An O atom (bonded to 2 In, 1 Ga and 1 Zn; to 1 In, 1 Ga and 2 Zn without the defect; 2.00 Å from the defect) at an O vacancy holding one H (charge +1; as H on metal; the missing O was bonded to 1 In and 2 Zn; nearest metals Zn at 1.8 Å, In at 2.2 Å, Zn at 2.3 Å, In at 2.8 Å and Ga at 3.1 Å) in a-InGaZnO4 (cooling rate 270 K/ps) was studied in HSE06 on r²SCAN geometries (remark: such values missed their lab check; a learned potential made the glass; includes a lasting rearrangement of the glass), where its quadrupole coupling C_Q of ¹⁷O equals -2.43 MHz.

Within LAK on r²SCAN geometries, an O atom (bonded to 1 In, 1 Ga and 2 Zn; 3.51 Å from the defect) at interstitial H (charge +1; as a hydroxyl; nearest metals Zn at 2.4 Å, In at 2.6 Å, Zn at 2.6 Å, Ga at 2.7 Å and In at 2.8 Å) in amorphous In-Ga-Zn oxide (In:Ga:Zn = 2:1:1) (remark: such values missed their lab check; a learned potential made the glass; includes a lasting rearrangement of the glass) is found to have a quadrupole coupling C_Q of ¹⁷O of 4.26 MHz.

An O atom (bonded to 3 In and 1 Ga; 3.91 Å from the defect) at interstitial H (charge +1; as a hydroxyl; nearest metals In at 2.6 Å, In at 2.8 Å, In at 2.9 Å, In at 3.0 Å and Ga at 3.1 Å) in amorphous InGaZnO_x (In/Ga/Zn molar ratio 2/2/1) was studied in HSE06 on r²SCAN geometries (remark: such values missed their lab check; a learned potential made the glass), where its quadrupole coupling C_Q of ¹⁷O equals -1.91 MHz.

An O atom (bonded to 3 Ga at 1.87 to 1.91 Å) (the higher in coupling of 2 such) in Ga2O3 with an amorphous structure (defect-free, quenched sample 4) was studied in DFT (r2SCAN) (remark: such values missed their lab check; a learned potential made the glass), where its quadrupole coupling C_Q of ¹⁷O equals 5.91 MHz and its field-gradient asymmetry η equals 0.28.